With HSE, we obtain for F on C's site next to interstitial F in 4H-SiC (P63mc) a pair binding energy ((F_C-F_i)[2+] formed from F_C[3+] + F_i[−], energy released on pairing) of 4.97 eV, a pair binding energy ((F_C-F_i)[+] formed from F_C[2+] + F_i[−], energy released on pairing) of 3.90 eV and a pair binding energy ((F_C-F_i)[0] formed from F_C[+] + F_i[−], energy released on pairing) of 2.20 eV.
Calculations on a Mg dopant on a La site (MgLa) in La3CuGeS7 (P6_3, no. 173) (under the most favorable growth conditions for the defect) with r²SCAN with HSE06 band edges (remark: further charges may be stable) yield an E_form at the VBM (q = +1) of 2.11 eV, an E_form at the VBM (q = 0) of 1.68 eV and an E_form at the VBM (q = -1) of 2.31 eV.
With r²SCAN with HSE06 band edges, we obtain for a C dopant on an O site (CO) in t-hafnium oxide (remark: further charges may be stable) a ZPL for capture of a valence-band hole (initial charge state +3) of 3.33 eV, a reorganisation energy λ for hole capture by a centre of charge +3 of 1.37 eV, a mean phonon energy of the q → q + 1 hole-capture transition with q = +3 of 88 meV, a lower-bound estimate of the Huang–Rhys parameter S for hole trapping in charge state +3 of 15.6, a classical activation energy for non-radiative capture of a hole by the defect with charge +3 of 0.70 eV and an Eem (radiative h⁺ capture, initial charge +3) of 1.96 eV.
Calculations on the (102) surface plane of CoNiAl2 (P4/mmm, no. 123) (CoNiAl2 termination above CoNiAl2) with r²SCAN yield a surface energy γ of 2.07 J m⁻².
With r²SCAN with HSE06 band edges, we obtain for a Ti-site vacancy (VTi) in Ti3Sn7O20 (Cmmm, no. 65) (2a position with (x, y, z) = (0, 0, 0)) (remark: further charges may be stable) an E_ZPL (electron capture, initial charge -3) of 1.80 eV, an E_rel (e⁻ capture at q = -3) of 0.83 eV, an average phonon energy ⟨ħω⟩ for electron trapping at a defect of charge -3 of 67 meV, a lower limit on the Huang–Rhys factor for electron capture by a center of charge -3 of 12.3, a classical barrier height Eb for radiationless electron capture at defect charge -3 of 0.28 eV and a peak emission energy Eem for electron capture at charge -3 (if radiative) of 0.97 eV.
Calculations on the (10-14) surface of LiErSe2 (R-3m) (ending in LiErSe2 over LiErSe2, from the bulk band edges) with r²SCAN (remark: 4f levels left out) yield an E_vac − E_CBM of 3.26 eV.
Calculations on the (10-11) surface plane of Sc10Ge6C (P-31m, no. 162) (Sc termination above Ge) with r²SCAN yield a mean in-plane tensile surface stress of 0.8 N/m.
Calculations on a La dopant on a Ca site (LaCa) in Sr3CaO4 (Cmmm, no. 65) with r²SCAN with HSE06 band edges yield a (+/0) thermodynamic transition level above the valence band edge of 4.79 eV and a (+/0) thermodynamic transition level below the conduction band edge of 0.02 eV.
Calculations on C on O's site in tetragonal YOF (P4/nmm) with r²SCAN with HSE06 band edges yield an E_ZPL (electron capture, initial charge +2) of 3.56 eV, an E_rel (e⁻ capture at q = +2) of 1.35 eV, an average phonon energy ⟨ħω⟩ for electron trapping at a defect of charge +2 of 73 meV, a lower limit on the Huang–Rhys factor for electron capture by a center of charge +2 of 18.5, a classical barrier height Eb for radiationless electron capture at defect charge +2 of 0.91 eV and a peak emission energy Eem for electron capture at charge +2 (if radiative) of 2.21 eV.
With r²SCAN, we obtain for the (001) surface plane of CuAuSn (I4/mmm, no. 139) (Sn termination above Au) a mean in-plane tensile surface stress of 0.9 N/m.
Calculations on a N dopant on a S site (NS) in Na3AsS3 (sodium thioarsenite) (P2_13, no. 198) with r²SCAN with HSE06 band edges yield an unpaired electron count at charge +2 of 1, an unpaired electron count at charge +1 of 0.00, an unpaired electron count at charge 0 of 1 and an unpaired electron count at charge -1 of 0.00.
With r²SCAN, we obtain for the (001) surface plane of PdGa5 (I4/mcm, no. 140) (Ga termination above 2 Ga) a WF of 4.84 eV.
Calculations on Zn_i diffusion in CdZn4Se5 (R3m, no. 160) (ion charge: 2, path: the easiest) with HSE06 on a learned potential's paths yield an activation energy for migration of 0.76 eV.
With HSE, we obtain for a N-site vacancy (v_N) in Sr2VN3 (C2/c, no. 15) (at (0.22, 0.34, 0.37), Wyckoff 8f) a (3+/+) thermodynamic transition level above the valence band edge of 0.87 eV and a (3+/+) thermodynamic transition level below the conduction band edge of 1.67 eV.
Calculations on a B dopant on a N site (BN) in β-silicon nitride (on the 2c lattice site with fractional coordinates 1/3, 2/3, 0.25) with HSE yield an emission FWHM at room temperature for hole capture in charge state -1 of 0.70 eV.
With r²SCAN, we obtain for a neutral O vacancy in MgNb2O6 (Pbcn) (site 8d at 0.1 0.39 0.07, O-rich) a formation energy before relaxation of 6.26 eV and a ΔM_tot of 0.0 μ_B.
Calculations on a F dopant on a S site (FS) in RuPS (P2_1/c, no. 14) with HSE yield a (+/0) thermodynamic transition level above the valence band edge of 0.39 eV, a (+/0) thermodynamic transition level below the conduction band edge of 0.85 eV, a (0/−) thermodynamic transition level above the valence band edge of 0.63 eV and a (0/−) thermodynamic transition level below the conduction band edge of 0.60 eV.
With r²SCAN, we obtain for the (100) surface plane of La2Ir3Sb4 (Pnma, no. 62) (half a plane of La termination above Sb) an outward shift δz of outer La atoms with respect to mid-slab of -0.34 Å.
With r²SCAN with HSE06 band edges, we obtain for O on F's site in Ba3HfF10 (Cmcm) (site 8g at 0.16 0.6 0.25) an unpaired electron count at charge +3 of 0.00, an unpaired electron count at charge +2 of 1, an unpaired electron count at charge +1 of 0.00, an unpaired electron count at charge 0 of 1 and an unpaired electron count at charge -1 of 0.00.
Calculations on the (11-20) surface plane of Tl3PO4 (thallium(I) phosphate) (P6_3, no. 173) (Tl termination above Tl, from the bulk band edges) with r²SCAN yield a VBM depth below vacuum of 5.21 eV.
With r²SCAN with HSE06 band edges, we obtain for F on O's site in Na2LuMoO4(PO4) (Ibca) (site 16f at 0.04 0.13 0.77) a ZPL for capture of a valence-band hole (initial charge state 0) of 3.97 eV, a reorganisation energy λ for hole capture by a centre of charge 0 of 1.78 eV, a mean phonon energy of the q → q + 1 hole-capture transition with q = 0 of 54 meV, a classical activation energy for non-radiative capture of a hole by the defect with charge 0 of 0.68 eV, an Eem (radiative h⁺ capture, initial charge 0) of 2.19 eV and an emission FWHM at room temperature for hole capture in charge state 0 of 0.83 eV.
With r²SCAN with HSE06 band edges, we obtain for a F dopant on an O site (FO) in BaTi2O5 (barium dititanate) (Pnma, no. 62) (direct coordinates 0.1 0.25 0.92, Wyckoff symbol 4c) (remark: further charges may be stable) a ZPL for capture of a valence-band hole (initial charge state 0) of 3.83 eV, a reorganisation energy λ for hole capture by a centre of charge 0 of 0.83 eV, a mean phonon energy of the q → q + 1 hole-capture transition with q = 0 of 85 meV, a lower-bound estimate of the Huang–Rhys parameter S for hole trapping in charge state 0 of 9.7, a classical activation energy for non-radiative capture of a hole by the defect with charge 0 of 2.74 eV and an Eem (radiative h⁺ capture, initial charge 0) of 3.01 eV.
Calculations on the (010) surface plane of alumotantite (aluminum tantalate) (2 O termination above Al) with r²SCAN yield an occupied surface-state energy referenced to the valence band top of 0.26 eV and a mean in-plane tensile surface stress of 2.6 N/m.
Calculations on a neutral Hf vacancy in Hf5GaSb3 (P63/mcm) (site 4d at 1/3 2/3 0, Hf-rich) with r²SCAN yield a formation energy of 1.27 eV.
Calculations on the (010) surface plane of Cu6Zn3Sn3Se4S8 (Cm, no. 8) (Cu4S4 (out of Cu6S6) termination above Zn3Sn3Se4S2, from the bulk band edges) with r²SCAN yield an E_vac − E_CBM of 5.22 eV.
With HSE, we obtain for Al on Ga's site next to N on O's site in InGaZnO4 (P2/m) (an ordered alloy) (remark: Al_Ga–N_O(+5) may not be converged; N_O(+5) may not be converged) a pair binding energy (Fermi level at the valence band maximum, energy released on pairing) of -0.06 eV.
With r²SCAN, we obtain for a random alloy of (Cu0.25Ag0.75)2O (Pn-3m, no. 224) a formation energy of -0.24 eV atom⁻¹.
Calculations on a P dopant on a N site (PN) in orthorhombic tantalum(V) nitride (at (0, 0.31, 0.07), Wyckoff 8f) with r²SCAN with HSE06 band edges (remark: further charges may be stable) yield an emission FWHM at room temperature for hole capture in charge state +3 of 0.45 eV.
Calculations on P on Si's site in tetragonal SiS2 (I-42d) (in the growth that favours it most) with r²SCAN with HSE06 band edges yield a defect formation energy E^f for a mid-gap Fermi level of 0.77 eV.
With HSE, we obtain for the (101) surface plane of strontianite (strontium carbonate) (Pnma, no. 62) (2 O termination above SrC, from the bulk band edges) an E_vac − E_CBM of 0.29 eV.
With HSE, we obtain for a complex of an O-site vacancy and an Y dopant on a Ti site (VO–YTi) in anatase titanium dioxide (I4_1/amd, no. 141) (remark: Y_Ti–v_O(+1) is lower with its parts further apart) a μ_spin(q = +1) of 0 μ_B.
Calculations on a neutral Ge-site vacancy (VGe) in Ni4Ge3Si (P2_1/m, no. 11) (Wyckoff 2e, x = 0.31, y = 0.25, z = 0.96, germanium-rich growth conditions) with r²SCAN yield a formation energy of 1.48 eV.